Calculated properties

ordered ThSi0.5Ge0.5(010) surface (Pmc21, orthorhombic) (5.9 Å slab) was studied in PBEsol, where its surface formation energy equals 1.53 J/m².